First-principles data

formula	system	method	rhenium-chlorine distance in the transition-state geometry, for the bond that forms [Å]	length of the shortest of 3 scissile Re-Cl bonds in the transition-state geometry [Å]	Re–Cl separation at the saddle point (longest of 3 bonds broken in the reaction) [Å]	minimum possible magnitude of the TS imaginary frequency [cm-1]
Re(0001) with 1.0 Cl/nm² on the terrace	etch step *ReCl + *Cl → ReCl2(g) (the Re is an adatom, and takes Cl from the terrace), 1.05 nm² cell	r2SCAN+rVV10	2.70	2.49	4.09	79